Simulation summary

crystal  symmetry  system  functional  remark  result
Ti₅Pd  P4/mmm, no. 123  Ti_Pd⁰ center, 24-atom cell, Ti-rich growth conditions  PET-MAD-S 1.6 (machine-learned potential)  -  E_form 0.70 eV
SrMg₂H₆  P4/mmm, no. 123  Au_Mg center, on 1 of 8 sublattice sites  PET-OMat-S+D3(BJ) (machine-learned potential)  -  substitution energy E_sub 2.64 eV
orthorhombic copper germanate  -  Ni_Ge center, on 1 of 6 sublattice sites  rVV10  not the ground state  net spin magnetization integrated over the cell 2 Bohr magnetons; maximum site-projected spin moment 1.505 Bohr magnetons
LuB₂C  Pbam, no. 55  N_C center, on 1 of 8 sublattice sites  r2SCAN  -  lattice parameter a 6.662 angstrom; lattice constant b 6.723 angstrom; cell parameter along the c axis 3.592 angstrom; average nearest-neighbor distance at the 3-coordinate dopant site 1.586 angstrom; relative change in volume per atom -0.254 %
CuAl₄  I4/mmm, no. 139  -  r2SCAN  -  lattice parameter a 2.811 angstrom; cell parameter along the c axis 18.69 angstrom; ρ_calc 3.856 g/cm³; mean nearest-neighbor separation 2.679 angstrom; closest atom–atom distance 2.591 angstrom
BaIn₂Sb  P4mm, no. 99  Va_In⁰ center, 32-atom host supercell  HSE06  -  electronic density of states near the Fermi level (within about 0.4 eV) 0.224 states/eV per atom
TaNb₃Ru₂  Amm2, no. 38  -  r2SCAN  -  E_form -0.25 eV/atom
Mo2Se3Te  P-6m2  Br substituting for Te, 1 in 6  HSE06+D3(BJ)  doubtful  net spin magnetization integrated over the cell 1 Bohr magnetons
Hf3TiAs4  P3m1  Nb substituting for Ti, 1 in 4  HSE06  -  substitution energy E_sub 0.92 eV
YMn₂Pd₉  P4/mmm, no. 123  vanadium dopant on a Mn site, on 1 of 4 sublattice sites  r2SCAN  not the ground state  lattice parameter a 3.986 angstrom; cell parameter along the c axis 11.78 angstrom; average nearest-neighbor distance at the 12-coordinate dopant site 2.751 angstrom; relative change in volume per atom -0.290 %
IrRhGe₄  I4₁/amd, no. 141  (1 0 0)-oriented surface, 8.3 Å thick layer  PBEsol  -  calculated energy gap 0.00 eV
Sr₃TiFe₂O₉  P3̄m1, no. 164  -  PBEsol  -  electronic density of states near the Fermi level (within about 0.4 eV) 0.279 states/eV per atom; spin polarization around the Fermi energy -17.56 %; maximum site-projected spin moment 2.436 Bohr magnetons
AuSn₂Sb  R3̄m, no. 166  -  OFR2  -  electronic density of states near the Fermi level (within about 0.2 eV) 0.414 states/eV per atom; Fermi-surface average of v_F 9.887 10⁵ m/s
MgZn₅GeO₈  Immm, no. 71  -  PBEsol  -  conduction-band effective mass 0.24 m_e
TaWReS₆  -  As_S center (next to 1 Re and 2 W) in a sheet, on 1 of 30 sublattice sites  HSE06  -  calculated largest gap near E_F 1.706 eV; calculated HOMO-LUMO gap 0.000 eV
CdZnSe₂  Pmn2₁, no. 31  (1 0 0)-oriented surface, 8.2 Å thick layer  Stillinger-Weber (force field)  -  surface formation energy 0.83 J/m2
Ca9TeSe2C9  P-62m  -  MGGAC  doubtful  conduction-band effective mass 1.22 m_e
Ga2GeS  I-42d  (110) surface, 15.8 Å film  OFR2  -  ionization potential 4.93 eV
MgRh₃In₂  P4/mmm, no. 123  -  PBEsol  -  lowest q = 0 optical phonon frequency ν_opt (minus sign if imaginary) 91.15 1/cm
Sc₂AuGa₃  P3m1, no. 156  -  PET-OMAD-S (machine-learned potential)  -  lowest q = 0 optical phonon frequency ν_opt (minus sign if imaginary) 95.79 1/cm
Sr₂SnPbH₁₂  R3̄, no. 148  -  r2SCAN  -  E_form 0.05 eV/atom
In7FeP8  P-4m2  far pair  HSE06  doubtful: the cells may be in different spin or electronic states, so their differences needn't come from the stated change  pair association energy (negative favors association) 0.030 eV
TaOI₂  -  Va_Ta⁰ center in a sheet, 32-atom host supercell  r2SCAN  doubtful  calculated largest gap near E_F 0.500 eV
Ni₂GaP  P2₁/c, no. 14  (0 0 1)-oriented surface, 7.8 Å thick layer  LDA  doubtful: it includes the strain energy of another functional's geometry  surface formation energy 2.17 J/m2